{"formula": "C4H6N3NaO6", "sg": "P21/c", "xc": "r²SCAN+rVV10", "number of electrons in occupied 1s states per H atom": 0.4, "DOS-weighted average of E − E_VBM over occupied H 1s states [eV]": -6.63}
{"formula": "PdCu4Zn", "sg": "C2/m", "xc": "r2SCAN meta-GGA", "number of electrons in occupied 4d states per Pd atom": 9.5, "centroid of the occupied Pd 4d PDOS (EF = 0) [eV]": -3.31, "number of electrons in occupied 3d states per Cu atom": 9.8, "centroid of the occupied Cu 3d PDOS (EF = 0) [eV]": -2.95, "number of electrons in occupied 3d states per Zn atom": 10, "centroid of the occupied Zn 3d PDOS (EF = 0) [eV]": -7.62}
{"formula": "Ca3IrSr", "sg": "C2/m", "xc": "r2SCAN meta-GGA", "number of electrons in occupied 5d states per Ir atom": 8.9, "centroid of the occupied Ir 5d PDOS (EF = 0) [eV]": -2.01}
{"formula": "As3La2Rh6", "sg": "P-62m", "xc": "r2SCAN meta-GGA", "number of electrons in occupied 5d states per La atom": 2.1, "centroid of the occupied La 5d PDOS (EF = 0) [eV]": -3.07, "number of electrons in occupied 4f states per La atom": 0.2, "centroid of the occupied La 4f PDOS (EF = 0) [eV]": -1.99, "number of electrons in occupied 4d states per Rh atom": 8.3, "centroid of the occupied Rh 4d PDOS (EF = 0) [eV]": -2.55}
{"formula": "C7H7AsO4", "sg": "P21/c", "xc": "r²SCAN+rVV10", "number of electrons in occupied 4p states per As atom": 2.1, "DOS-weighted average of E − E_VBM over occupied As 4p states [eV]": -3.26, "number of electrons in occupied 2p states per O atom": 4.8, "DOS-weighted average of E − E_VBM over occupied O 2p states [eV]": -3.90}
{"formula": "BiCoLa3", "sg": "Pm-3m", "xc": "r²SCAN+rVV10", "number of electrons in occupied 5d states per La atom": 2.2, "centroid of the occupied La 5d PDOS (EF = 0) [eV]": -2.16, "number of electrons in occupied 4f states per La atom": 0.2, "centroid of the occupied La 4f PDOS (EF = 0) [eV]": -1.69, "number of electrons in occupied 3d states per Co atom": 7.9, "centroid of the occupied Co 3d PDOS (EF = 0) [eV]": -2.47}
{"formula": "Nb4Sb4Ta", "sg": "I4/m", "xc": "r2SCAN meta-GGA", "number of electrons in occupied 5d states per Ta atom": 3.9, "centroid of the occupied Ta 5d PDOS (EF = 0) [eV]": -1.98, "number of electrons in occupied 4d states per Nb atom": 4.5, "centroid of the occupied Nb 4d PDOS (EF = 0) [eV]": -2.17, "number of electrons in occupied 5s states per Sb atom": 1.5, "centroid of the occupied Sb 5s PDOS (EF = 0) [eV]": -9.69}
{"formula": "O8SbTlV2", "sg": "Pnma", "xc": "r2SCAN meta-GGA", "number of electrons in occupied 6s states per Tl atom": 1.9, "DOS-weighted average of E − E_VBM over occupied Tl 6s states [eV]": -1.58, "number of electrons in occupied 6p states per Tl atom": 0.4, "DOS-weighted average of E − E_VBM over occupied Tl 6p states [eV]": -2.34, "number of electrons in occupied 3d states per V atom": 2.9, "DOS-weighted average of E − E_VBM over occupied V 3d states [eV]": -2.90}